Computed values

[HSEsol] Sn2BaGe2(1 0 0) slab in I4/mmm, 9.8 Å thick: work function Φ = 3.55 eV
[N12] HfPd3Al2 in P-3m1, (10-10) surface, 7.7 Å film: work function Φ = 3.39 eV
[HISS] CoLaGe2(0 0 1) slab in Cmcm, 6.3 Å thick (remark: doubtful: the k-mesh, or the interpolation on it, may be too coarse): work function Φ = 3.94 eV
[HSE06] CuRuCaSi2, (100)-oriented film, thickness ~8 Å, Sr replacing the outermost Ca atoms: work function Φ = 3.56 eV
[LDA] Al2IrV(1 1 0) slab in Fm-3m, 8.5 Å thick: work function Φ = 4.75 eV
[r²SCAN] ordered ZrSb0.5P0.5(11-20) slab in P63/mmc, 9.5 Å thick: work function Φ = 4.08 eV
[PBEsol] Ga2Ni4Y2Sr(0 1 0) slab in C2/m, 6.1 Å thick: work function Φ = 3.40 eV
[PBEsol] RuMgO4(0 0 1) slab in P21/c, 7.5 Å thick: work function Φ = 5.47 eV
[PBEsol] Mo3Ta3C4(1 1 0) slab in P4mm, 4.4 Å thick: work function Φ = 3.69 eV
[r²SCAN] ThCr2Si2-type Ru2BaAs2(1 0 1) slab, 11.8 Å thick: work function Φ = 4.20 eV
[PBEsol] CuZn3Ga in Cmcm, (010) surface, 5.7 Å film: work function Φ = 4.15 eV
[PBEsol] Nb2HfCN2(1 0 0) slab in I4mm, 9.4 Å thick: work function Φ = 3.63 eV
[PBEsol] IrTaSr(1 0 0) slab in P4/nmm, 9.0 Å thick: work function Φ = 3.35 eV
[optB88-vdW] Rh6IrFe2(1 0 0) slab in C2/m, 12.4 Å thick: work function Φ = 4.95 eV
[PBEsol] La2MgN2(1 0 1) slab in I4/mmm, 10.8 Å thick: work function Φ = 2.38 eV
[PBEsol] InSnSe3, neutral Sn vacancy in a sheet, 30-atom cell: work function Φ = 5.75 eV